Calculations on the 197Au Mössbauer spectrum of RaYAuSe3 (Cmcm) with r2SCAN+rVV10 yield an Au quadrupole splitting of -0.96 mm/s, a principal component of the electric field gradient at the gold site of -8.33 ×10²¹ V/m² and an EFG asymmetry parameter η at the Au site of 0.75.

With r2SCAN+rVV10, we obtain for CuInMgTe₃ (Cm) a √⟨u²⟩ per Cartesian component for Cu at 298 K of 0.146 Å, a √⟨u²⟩ per Cartesian component for Mg at 298 K of 0.138 Å, a √⟨u²⟩ per Cartesian component for In at 298 K of 0.128 Å and a √⟨u²⟩ per Cartesian component for Te at 298 K of 0.121 Å.

With hybrid DFT (HSE06), we obtain for electrons in Nd2O2(O2) (C2/m) a peak τ-scaled power factor σS²/τ at 600 K of 24 ×10¹⁰ W/(m K² s) and a peak τ-scaled power factor σS²/τ at 900 K of 43 ×10¹⁰ W/(m K² s).

With DFT (r2SCAN), we obtain for the 193Ir Mössbauer parameters of In₄IrRhSr₂ (Amm2) an Ir quadrupole splitting of 2.43 mm/s, a principal component of the electric field gradient at the iridium site of 15.6 ×10²¹ V/m² and an EFG asymmetry parameter η at the Ir site of 0.23.